Calculated properties

With GGA-PBEsol, we obtain for Sn4P3 (space group R-3m) (r2SCAN structure) a ballistic conductance per unit area across the (0001) plane of 0.288 ×10¹⁵ S/m², a ballistic conductance per unit area across the (10$\bar{1}$0) plane of 0.428 ×10¹⁵ S/m², a ballistic conductance per unit area across the (11$\bar{2}$0) plane of 0.439 ×10¹⁵ S/m² and a ballistic conductance per unit area across the (10$\bar{1}$1) plane of 0.425 ×10¹⁵ S/m².
Calculations on Au3 Rb2 Tl1 (space group Pmma, #51) (r2SCAN structure, axes a < b < c) with LAK yield a ballistic conductance per unit area across the (111) plane of 0.0735 ×10¹⁵ S/m².
Calculations on YNiGe2 (space group Cmcm) (r2SCAN structure, axes a < c < b) with LAK yield a ballistic conductance per unit area across the (111) plane of 0.533 ×10¹⁵ S/m².
With r²SCAN, we obtain for TiNiSi-type ScRuSi (remark: not checked against measurements) a ballistic conductance per unit area across the (001) plane of 0.545 ×10¹⁵ S/m², a ballistic conductance per unit area across the (100) plane of 0.389 ×10¹⁵ S/m², a ballistic conductance per unit area across the (010) plane of 0.669 ×10¹⁵ S/m², a ballistic conductance per unit area across the (110) plane of 0.602 ×10¹⁵ S/m², a ballistic conductance per unit area across the (101) plane of 0.484 ×10¹⁵ S/m² and a ballistic conductance per unit area across the (011) plane of 0.658 ×10¹⁵ S/m².
With r2SCAN with spin–orbit coupling, we obtain for Hf2PdH2 (space group I4/mmm) (r2SCAN structure) a ballistic conductance per unit area across the (001) plane of 0.801 ×10¹⁵ S/m², a ballistic conductance per unit area across the (100) plane of 0.833 ×10¹⁵ S/m², a ballistic conductance per unit area across the (110) plane of 0.806 ×10¹⁵ S/m², a ballistic conductance per unit area across the (101) plane of 0.842 ×10¹⁵ S/m² and a ballistic conductance per unit area across the (111) plane of 0.819 ×10¹⁵ S/m².
Calculations on Ba1 Ga1 Ge1 (space group P6$_3$/mmc, #194) (r2SCAN structure) with r²SCAN yield a ballistic conductance per unit area across the (0001) plane of 0.267 ×10¹⁵ S/m², a ballistic conductance per unit area across the (10$\bar{1}$0) plane of 0.316 ×10¹⁵ S/m², a ballistic conductance per unit area across the (11$\bar{2}$0) plane of 0.316 ×10¹⁵ S/m² and a ballistic conductance per unit area across the (10$\bar{1}$1) plane of 0.315 ×10¹⁵ S/m².
With TASK, we obtain for LuRu3B2 (space group P6/mmm) (remark: not checked against measurements; the lattice has imaginary phonons at 295 K in one or more functionals) a ballistic conductance per unit area across the (0001) plane of 0.807 ×10¹⁵ S/m², a ballistic conductance per unit area across the (10$\bar{1}$0) plane of 0.585 ×10¹⁵ S/m², a ballistic conductance per unit area across the (11$\bar{2}$0) plane of 0.587 ×10¹⁵ S/m², a ballistic conductance per unit area across the (10$\bar{1}$1) plane of 0.763 ×10¹⁵ S/m² and a mean ballistic G/A, averaged over all planes of 0.683 ×10¹⁵ S/m².
Calculations on Ni2 P1 Sn1 (space group Pnma, #62) (r2SCAN structure, axes b < c < a) with HSE yield a ballistic conductance per unit area across the (001) plane of 0.345 ×10¹⁵ S/m², a ballistic conductance per unit area across the (100) plane of 0.397 ×10¹⁵ S/m², a ballistic conductance per unit area across the (010) plane of 0.614 ×10¹⁵ S/m², a ballistic conductance per unit area across the (110) plane of 0.624 ×10¹⁵ S/m², a ballistic conductance per unit area across the (101) plane of 0.358 ×10¹⁵ S/m² and a ballistic conductance per unit area across the (011) plane of 0.572 ×10¹⁵ S/m².
With HSE, we obtain for MoNi3 (space group Pmmn) (r2SCAN structure, axes a < c < b) a ballistic conductance per unit area across the (111) plane of 0.685 ×10¹⁵ S/m².
Calculations on ZrVP (space group Pnma) (r2SCAN structure, axes b < a < c) with r²SCAN yield a ballistic conductance per unit area across the (001) plane of 0.344 ×10¹⁵ S/m², a ballistic conductance per unit area across the (100) plane of 0.367 ×10¹⁵ S/m², a ballistic conductance per unit area across the (010) plane of 0.323 ×10¹⁵ S/m², a ballistic conductance per unit area across the (110) plane of 0.329 ×10¹⁵ S/m², a ballistic conductance per unit area across the (101) plane of 0.358 ×10¹⁵ S/m² and a ballistic conductance per unit area across the (011) plane of 0.320 ×10¹⁵ S/m².
Calculations on Ca1 Ge2 Rh2 (space group I4/mmm, #139) with r²SCAN (remark: not checked against measurements) yield a ballistic conductance per unit area across the (001) plane of 0.481 ×10¹⁵ S/m², a ballistic conductance per unit area across the (100) plane of 0.368 ×10¹⁵ S/m², a ballistic conductance per unit area across the (110) plane of 0.367 ×10¹⁵ S/m², a ballistic conductance per unit area across the (101) plane of 0.391 ×10¹⁵ S/m², a ballistic conductance per unit area across the (111) plane of 0.375 ×10¹⁵ S/m² and a mean ballistic G/A, averaged over all planes of 0.407 ×10¹⁵ S/m².
Calculations on Bi1 Pd1 (space group Cmc2$_1$, #36) (r2SCAN structure, axes b < a < c) with r2SCAN with spin–orbit coupling yield a ballistic conductance per unit area across the (001) plane of 0.422 ×10¹⁵ S/m², a ballistic conductance per unit area across the (100) plane of 0.479 ×10¹⁵ S/m², a ballistic conductance per unit area across the (010) plane of 0.479 ×10¹⁵ S/m², a ballistic conductance per unit area across the (110) plane of 0.508 ×10¹⁵ S/m², a ballistic conductance per unit area across the (101) plane of 0.469 ×10¹⁵ S/m² and a ballistic conductance per unit area across the (011) plane of 0.471 ×10¹⁵ S/m².